First-principles data

Ca2ZrO4 (010) surface (space group Pbam, orthorhombic), 19.6 Å film by r2SCAN → E_surf 1.27 J m-2
PbFe2HfO6 (010) surface (space group Pmn21, orthorhombic), 11.1 Å film by r2SCAN (remark: not the ground state) → E_surf 0.70 J m-2
CaBiO2Cl (space group P21/m), (010) surface, 8.2 Å film by SevenNet-l3i5+D3(BJ) (machine-learned potential) → E_surf 0.69 J m-2
ScTe (space group P4/nmm), (110) surface, 5.6 Å film by PET-OMAD-S (machine-learned potential) (remark: doubtful) → E_surf 0.33 J m-2
Ba2Sr3Pd (100) surface (space group Immm, orthorhombic), 4.4 Å film by PET-OMAD-S (machine-learned potential) → E_surf 0.41 J m-2
CoPdNi4 (space group P3m1), (11-20) surface, 6.3 Å film by EAM (force field) → E_surf 1.90 J m-2
Ti2WAl (110) surface (space group Fm-3m, cubic), 11.1 Å film by AM05 (remark: doubtful: it includes the strain energy of another functional's geometry) → E_surf 2.49 J m-2
B1 gallium nitride (110) surface, 10.5 Å film by optB88-vdW (remark: doubtful: it includes the strain energy of another functional's geometry) → E_surf 1.85 J m-2
half-Heusler MgPdSb (space group F-43m), (110) surface, 6.6 Å film by r²SCAN+SOC (remark: doubtful: it includes the strain energy of another functional's geometry) → E_surf 0.99 J m-2
Ti3FeIr2 (space group P4/mmm), (110) surface, 8.2 Å film by PET-OMat-S (machine-learned potential) → E_surf 2.17 J m-2
Ta2NbWRu2 (space group Cmmm), (100) surface, 6.7 Å film by PBEsol → E_surf 2.82 J m-2
RuO3 (ruthenium trioxide) (space group P6322, hexagonal), (11-20) surface plane, 7.1 Å film by r2SCAN → E_surf 0.70 J m-2
Cd2SSe (100) surface (space group Pmmn, orthorhombic), 7.8 Å film by rMS-RPBEl (remark: doubtful: it includes the strain energy of another functional's geometry) → E_surf 0.37 J m-2
In2B2PAs3 (010) surface (space group Cm, monoclinic), 7.5 Å film by PET-OMat-S (machine-learned potential) → E_surf 0.24 J m-2
YZrBi (100) surface (space group P4/nmm, tetragonal), 10.8 Å film by r2SCAN → E_surf 1.26 J m-2
CaMgYZn (110) surface (space group F-43m, cubic), 7.8 Å film by r2SCAN → E_surf 0.85 J m-2
Na2CdSnS4 (100) surface (space group I-4, tetragonal), 16.1 Å film by PBEsol → E_surf 0.36 J m-2
BaLaAgS3 (010) surface (space group P21/m, monoclinic), 8.5 Å film by r2SCAN → E_surf 0.78 J m-2
NpI3 (space group P63/m), (0001) surface, 6.8 Å film by PBEsol (remark: not the ground state) → E_surf 0.31 J m-2
CuSn2 (001) surface (space group Pnma, orthorhombic), 17.6 Å film by HSE06 (remark: doubtful: it includes the strain energy of another functional's geometry) → E_surf 0.42 J m-2
Ni3InBi (11-20) surface (space group P-6m2, hexagonal), 6.4 Å film by PBEsol → E_surf 1.02 J m-2
TlSe-type InGaTe2 (100) surface, 16.5 Å film by HSE06 (remark: doubtful: it includes the strain energy of another functional's geometry) → E_surf 0.13 J m-2
VNbO4 (110) surface (space group C2/m, monoclinic), 11.0 Å film by r²SCAN+D3(BJ)-ATM (remark: doubtful: it includes the strain energy of another functional's geometry) → E_surf 0.98 J m-2
RhAl8 (100) surface (space group I4/mmm, tetragonal), 16.8 Å film by WC (remark: doubtful: it includes the strain energy of another functional's geometry) → E_surf 1.21 J m-2